{"formula": "polar orthorhombic (Pca21) HfO2 with Ce on 6.25% of the cation sites", "case": "(111) film at +1% biaxial strain, one quasi-random Hf30Ce2O64 cell, single domain, axis 1 the long one and 3 along the polarization as counted from fluorite", "xc": "r2SCAN+rVV10", "remark": "not checked against measurements", "d33,f (clamped film, out-of-plane) [pm/V]": -1.91}
{"formula": "Pd2Al3", "sg": "#164", "case": "Al randomly substituted for Pd, 6.0 per 100 lattice sites, or 15% of the Pd sites", "xc": "DFT-PBEsol", "typical spacing from one palladium atom to the closest other palladium atom [Å]": 2.92, "typical nearest-neighbor distance from Pd to Al [Å]": 2.49, "typical spacing from one aluminum atom to the closest other aluminum atom [Å]": 2.77}
{"formula": "initially unpassivated platinum (111) surface with oxygen adsorbed to an areal density of 3.7 atoms/nm²", "case": "removal of one surface atom as PtO2(g), 0.80 nm² cell", "xc": "rev-vdW-DF2//r2SCAN+rVV10", "remark": "not checked against measurements; an upper bound", "removal energy of the most easily removed site found, with surface species providing any ligands [eV]": 4.71}
{"formula": "fluorinated monoclinic HfO2(-111), with 18.3 F per nm²", "case": "reaction Hf(NMe2)2* + F* + HNMe2(g) → Hf(NMe2)3* + HF(g) at a top Hf atom (originally bonded to already come out onto the surface, 6.3 Å from its site, and has 6 F), in a rebuilt form of the surface, 1.31 nm² cell", "xc": "rev-vdW-DF2//r2SCAN+rVV10", "remark": "not checked against measurements; the surface has many rebuilt forms, and lower ones may exist; the surface is metastable, as it has a lower form", "ligand-uptake reaction energy [eV]": 0.99}
{"formula": "amorphous gallium-zinc oxide (1:5 Ga:Zn)", "case": "O atom (bonded to 3 Zn at 1.90 to 1.94 Å) (the higher in coupling of 2 such), defect-free, quenched sample 1", "xc": "DFT-r2SCAN", "remark": "such values missed their lab check; a learned potential made the glass", "¹⁷O quadrupole coupling C_Q (eQV_zz/h) [MHz]": 4.53, "electric field gradient asymmetry parameter": 0.62}
{"formula": "free pair of neutral chromium and technetium atoms", "case": "lowest electronic state found, relative to the separate atoms", "xc": "scalar-relativistic PBE0", "remark": "not checked against measurements", "energy relative to the separated atoms at R = 1.2 Å [eV]": 30.75, "energy relative to the separated atoms at R = 1.3 Å [eV]": 16.16, "energy relative to the separated atoms at R = 1.4 Å [eV]": 7.764, "energy relative to the separated atoms at R = 1.5 Å [eV]": 3.240, "energy relative to the separated atoms at R = 1.6 Å [eV]": 0.913, "energy relative to the separated atoms at R = 1.8 Å [eV]": -0.769}
{"formula": "monoclinic zirconia", "sg": "#14", "case": "silver on the zirconium site (Ag(Zr)), in its lowest form at each charge", "xc": "DD-r2SCAN", "remark": "not checked against measurements", "(2-/1-) CTL above the VBM [eV]": 2.36, "dε(-1/-2)/dP, referenced to the VBM [meV/GPa]": 28, "linear pressure coefficient of E_CBM − ε(-1/-2) [meV/GPa]": -26}
{"formula": "a-In–Ga–Zn–O with cation ratio In:Ga:Zn = 1:2:1", "case": "Zn atom (bonded to 5 O; 3.59 Å from the defect) at an O vacancy holding two H (charge 0; as two H on metals; the missing O was bonded to 1 In, 2 Ga and 1 Zn; nearest metals Zn at 1.9 Å, Ga at 2.0 Å, In at 2.2 Å, Ga at 3.0 Å and Ga at 3.2 Å)", "xc": "LAK on r2SCAN geometries", "remark": "such values missed their lab check; a learned potential made the glass; includes a lasting rearrangement of the glass", "⁶⁷Zn quadrupolar coupling constant C_Q [MHz]": -23.3}
{"formula": "hexafluoroacetylacetone (enol) adsorbed on bare β-Mo2N(001)", "case": "coverage 0.69 per nm², intact", "xc": "vdW-DF2", "remark": "the same calculation in r2SCAN+rVV10 missed its lab check; the surface is metastable, as it has a lower form", "E_slab+ads − E_slab − E_ads,free [eV]": -2.71}
{"formula": "clean Mo(110) surface", "case": "reaction Mo(C6H6)2 → C12H11Mo* + H* (by C-H scission) at a full inhibitor layer of bis(dimethylamino)dimethylsilane (bound by SiMe2(NMe2)2 → SiC6H17N2* + ½ H2; 2.0 per nm²), 1.54 nm² cell, gas at 10 Pa", "xc": "transition-state theory on rev-vdW-DF2//r2SCAN+rVV10", "remark": "not checked against measurements; an unconfirmed saddle; the inhibitors move aside, over an unknown barrier; with estimated vibrations", "Arrhenius activation energy of the surface reaction starting from the adsorbed state at 250 °C [eV]": 1.68, "log10 of the forward rate constant from the adsorbed state (s⁻¹) at 250 °C": -4.4, "log10 of the reverse rate constant in s⁻¹ at 250 °C": 6.9}
{"formula": "InGaZnO4 (IGZO)", "sg": "#10", "case": "silicon-zinc pair (Si(Ga)–Zn(Ga)), Ga and Zn ordered in rows, charge 0, C1 symmetry, local vibrational mode: the 3rd highest of 4, mostly of atoms other than the defect's Si", "xc": "DFT-r2SCAN", "mode kinetic energy fraction on O at 1.68 Å from the defect's Si": 0.50, "mode kinetic energy fraction on O at 1.67 Å from the defect's Si": 0.23, "mode kinetic energy fraction on O at 1.63 Å from the defect's Si": 0.09, "mode kinetic energy fraction on O at 1.64 Å from the defect's Si": 0.09, "fraction of the mode's kinetic energy localized on the defect's Si atom": 0.06}
{"formula": "bare W(110)", "case": "S atom (in C2H5S; bonded to C, and to 3 W of the surface) of the adsorbed product of the step EtSH → SEt* + H* (EtSH dissociates at a bond to H), coverage 0.88 per nm²", "xc": "RPBE ΔSCF on r2SCAN+rVV10 geometries", "remark": "not checked against measurements; the product may have lower forms", "core-level S 2p3/2 binding-energy shift (relative to S bonded to H and C in gaseous EtSH, after adding the adsorbate-free surface's work function) [eV]": -1.55}
{"formula": "tetragonal BaTiO3", "sg": "P4mm", "case": "interstitial N", "xc": "DFT-HSE06", "remark": "the perfect host is probably unstable at 0 K", "minimum N–O interatomic distance in charge state +3 [Å]": 1.24, "minimum N–O interatomic distance in charge state +2 [Å]": 1.34, "minimum N–O interatomic distance in charge state 0 [Å]": 1.29, "minimum N–O interatomic distance in charge state -1 [Å]": 1.39}
{"formula": "AlCl2(ads) on Ru(0001)", "xc": "optB88-vdW//rev-vdW-DF2", "remark": "the same calculation in rev-vdW-DF2 missed its lab check; some starts fell apart, so it may be short-lived", "ΔE_f (vs. Al(s), HCl(g), H2(g)) [eV]": -4.15}
{"formula": "oxidative addition reaction PtCl2(CO)2 + CH3OH → PtH(CH3O)Cl2(CO)2 in the gas phase", "xc": "PW6B95-D3(BJ)//ωB97X-D3(BJ)", "remark": "the same calculation in ωB97M-V missed its lab check on transition metals' reaction enthalpies", "H(products) − H(reactants) at 298 K [kJ/mol]": 186.1}
{"formula": "(101) face of alpha-cristobalite SiO2 with 2.4 O-bound trimethylsilyl groups and 2.4 OH groups per square nanometre", "case": "C atom (in CHF2; bonded to H and 2 F, and to C of the surface) of reacted CF2 (turned into CHF2 (with H from the slab, on C)), coverage 0.61 per nm²", "xc": "PBEsol ΔSCF on r2SCAN+rVV10 geometries", "remark": "its lab check passed, but had no case like this; one of several forms of this termination; other products may be lower", "carbon 1s ionisation energy referred to the adsorbate-free surface's vacuum level after calibration against a single measured line [eV]": 294.75}
{"formula": "layered hexagonal (held flat) AlN with Zn on 8.33% of the cation sites and Ta on 4.17% of the cation sites", "case": "stress-free, one quasi-random Al42Zn4Ta2N48 cell", "xc": "r2SCAN+rVV10", "mean atomic charge of Al from Bader analysis [e]": 2.52, "mean atomic charge of Zn from Bader analysis [e]": 1.16, "mean atomic charge of Ta from Bader analysis [e]": 2.56, "mean atomic charge of N from Bader analysis [e]": -2.41}
{"formula": "amorphous indium-zinc oxide (1:1 In:Zn)", "case": "O atom (bonded to 2 In and 1 Zn; to 2 In and 2 Zn without the defect; 3.84 Å from the defect) at an O vacancy (charge +2; the missing O was bonded to 3 In; nearest metals In at 1.9 Å, In at 2.1 Å, In at 2.6 Å, Zn at 2.9 Å and Zn at 3.3 Å)", "xc": "DFT-r2SCAN", "remark": "not checked against measurements; a learned potential made the glass; without the cell's charged background, about 0.2 eV higher per unit of positive charge; with the core hole its sign may differ", "initial-state chemical shift of the O 1s binding energy from its mean in the defect-free film [eV]": -0.11, "initial-state oxygen 1s core-electron binding energy minus that of the same atom without the defect [eV]": -0.44}
{"formula": "gaseous As(SH)", "case": "name: (sulfanyl)arsenic", "xc": "ωB97X-D3(BJ)", "net atomic charge of arsenic in the Hirshfeld scheme [e]": 0.06, "Hirshfeld partial charge of the hydrosulfido ligand [e]": -0.06, "As Hirshfeld spin population": 1.74, "Hirshfeld spin population on the sulfanyl ligand": 0.26}
{"formula": "free pair of neutral hydrogen and calcium atoms", "case": "lowest electronic state found, relative to the separate atoms", "xc": "scalar-relativistic r2SCAN", "remark": "not checked against measurements", "energy relative to the separated atoms at R = 0.05 Å [eV]": 4120.0, "energy relative to the separated atoms at R = 0.07 Å [eV]": 2638.1, "energy relative to the separated atoms at R = 0.1 Å [eV]": 1579.7, "energy relative to the separated atoms at R = 0.125 Å [eV]": 1120.3, "energy relative to the separated atoms at R = 0.15 Å [eV]": 836.8, "energy relative to the separated atoms at R = 0.2 Å [eV]": 519.4}
{"formula": "bare Co(0001) surface", "case": "ordered monolayer of the thiol C4H10S (R-SH → RS* + ½ H2, R = butyl), 3.81 molecules per nm², 1 per cell", "xc": "r2SCAN+rVV10 on rev-vdW-DF2 geometries", "remark": "not checked against measurements; uncertain by about 0.2 μB", "spin moment change Δm_s of the FM slab on coating [μB per molecule]": 0.1}
{"formula": "H interstitial in a TiN(001)/monoclinic HfO2(010)/TiN(001) stack", "case": "3.1 Å inside the electrode from interface 1, 9.4×10¹³ per cm²", "xc": "LAK", "remark": "one site in one model", "q_B(H), the net Bader charge [e]": -0.41}
{"formula": "(2×1) reconstruction of clean Si(001)", "case": "band of the Sb-H stretch of SbH2 bonded to Si (the higher in wavenumber of 2 such; one mode per cell) at the reacting site after the step SbH3(g) → SbH2* + H* (at the two atoms of one dimer (bare Si and bare Si)), 2.4 nm² cell", "xc": "DFT-PBEsol", "remark": "not checked against measurements; the product may have lower forms; rough, from few k-points", "infrared intensity per cell, sum of the two in-plane polarizations [km/mol]": 130}
{"formula": "gaseous Al(nPr)Cl2", "case": "name: dichloro(propyl)aluminium", "xc": "CCSD(T)//ωB97X-D3(BJ)", "vertical IE [eV]": 10.47, "adiabatic ionisation energy [eV]": 9.42}
{"formula": "Cu2HfIn", "sg": "Fm-3m", "xc": "r2SCAN + spin-orbit coupling + Boltzmann transport", "remark": "the same calculation in r2SCAN missed its lab check", "phonon-limited electron mean free path at 295 K, calculated as ρλ divided by the phonon-limited resistivity [nm]": 9.60, "current-weighted mean electron scattering length λ_mfp at 295 K [nm]": 9.80}
{"formula": "TiN (titanium nitride)", "sg": "#225", "case": "lithium in an interstitial position (Li(i))", "xc": "optB86b-vdW on r2SCAN geometries", "remark": "not checked against measurements", "Li defect formation energy (reference: elemental bulk Li) [eV]": 4.01}
{"formula": "gas-phase reaction YMe3 + NH3 → YMe2(NH2) + CH4", "xc": "r2SCAN-D4//PBE0-D3(BJ)", "remark": "not checked against measurements; the reactants first form a complex; the barrier from the reactants' complex may be much higher", "H_TS − ΣH(separated reactants) at 298 K, one step [kJ/mol]": -75.3}
{"formula": "O_ad on free-standing ML 2H-WSe2 at 2% tensile biaxial strain", "xc": "r2SCAN+rVV10", "preferred charge state when the Fermi level lies at the middle of the band gap [e]": 0.00}
{"formula": "gas-phase dissociation GeCl(OMe)⁺ → GeCl + OCH3⁺ (rearranged)", "xc": "ωB97M-V//ωB97X-D3(BJ)", "remark": "not checked against measurements", "E_diss at 0 K [eV]": 1.35}
{"formula": "A-type lanthanum oxide", "case": "hydrogen in an interstitial position (H(i)), in the lowest form on its migration path", "xc": "DFT-HSE06", "remark": "a rival form or path lies close; not checked against measurements", "Ω_rel for q = +1 with E_F at the valence-band maximum [Å^3]": 5.9, "charge-state +1 relaxation volume, Fermi level pinned to the conduction band edge [Å^3]": 6.8}
{"formula": "hexagonal nickel antimonide", "xc": "PBEsol + Boltzmann transport", "remark": "the same calculation in r2SCAN missed its lab check", "phonon-limited electrical resistivity along a at 673 K [μΩ-cm]": 18.9, "ρ_ph along the c axis at 673 K [μΩ-cm]": 24.8, "phonon-limited electrical resistivity at 673 K, averaged over directions [μΩ-cm]": 20.5}
{"formula": "a-In–Ga–Zn–O with cation ratio In:Ga:Zn = 5:1:3", "case": "O atom (neighbours Ga at 1.87 Å (which has 4 O), Zn at 1.98 Å (4 O), In at 2.14 Å (5 O), Zn at 2.31 Å (4 O)), defect-free, quenched sample 4, 1 eV broadening, energy scale calibrated to ZnO's measured peak", "xc": "r2SCAN with half a core hole", "remark": "such values missed their lab check; a learned potential made the glass", "O K-edge absorption onset at a cross section of 0.25 Mb [eV]": 532.15, "center of mass of the O K-edge XAS spectrum between 528 and 548 eV [eV]": 538.67, "photon energy of the 1st of 2 absorption maxima at the oxygen K edge [eV]": 535.3, "position of the 2nd of 2 oxygen K-edge absorption peaks [eV]": 543.0}